| Compound | Symmetry | Case | Theory | Result |
|---|---|---|---|---|
| As2Se3 | C2/m | Sn on Se's site, on the 4i site with 3 As neighbours at a mean 2.64 Å | r2SCAN+rVV10 | Bader charge of the Sn atom in charge state 0 0.66 e; Bader charge of the Sn atom in charge state -2 0.50 e |
| ZnTe | F-43m | Sn on Te's site | r2SCAN+rVV10 | Bader charge of the Sn atom in charge state +1 0.06 e; Bader charge of the Sn atom in charge state -1 -0.17 e; Bader charge of the Sn atom in charge state -2 -0.23 e |
| SnF4(001) | - | top Sn atom (originally bonded to 6 F) carrying 1 CH3 (the surface has 1 F fewer), 1.65 nm² cell | r2SCAN+rVV10 | Sn Bader charge 2.47 e; total Bader charge on the ligands -0.14 e; displacement of the Sn atom away from the surface 0.15 angstrom; shortest Sn–surface bond length 2.09 angstrom; number of bonds still linking the Sn atom to the surface 4 |
| ZrO$_2$ | #29 | Sn$_{Zr}$ | DFT (r2SCAN) | Bader charge of the Sn atom in charge state 0 2.60 e; Bader charge of the Sn atom in charge state -2 1.56 e |